{"compound": "BaIn6Sn2", "space_group": "P4/mmm", "method": "hybrid DFT (HSE06)", "remark": "without LO-TO splitting", "highest phonon wavenumber at q = 0 (without LO–TO splitting) [cm-1]": 139}
{"compound": "In3Ga4P4As3", "space_group": "R3m", "method": "DFT (r2SCAN)", "cell volume per atom [Å³ per atom]": 24}
{"compound": "Ge5C3", "space_group": "P-4m2", "method": "DFT (r2SCAN)", "formation energy per atom [eV/atom]": 1.1}
{"compound": "ZnSnCl6", "space_group": "R-3", "system": "+3% biaxial strain in the (0001) plane", "method": "hybrid DFT (HSE06)", "lattice strain perpendicular to the (0001) planes [%]": -1.704}
{"compound": "Fe3Mo", "space_group": "Pm-3n", "method": "PBEsol+DMFT", "maximum long-time d-shell magnetic moment in the paramagnetic phase [μ_B]": 1.397, "largest instantaneous d-shell moment m_inst [μ_B]": 2.181, "quasiparticle mass renormalization": 3.496}
{"compound": "Ca3Cu2O5", "space_group": "Immm", "method": "DFT-LDA", "density of states within about 0.2 eV of the Fermi energy [states/eV per atom]": 0.231}
{"compound": "Zr3Br2Cl4", "space_group": "P3m1", "method": "r2SCAN+D3(BJ)", "hole conductivity effective mass (directional harmonic mean) [m_e]": 0.645}
{"compound": "C6H6N2OSe2", "space_group": "P2_1", "method": "rVV10", "remark": "doubtful", "CBM effective mass [m_e]": 4.53}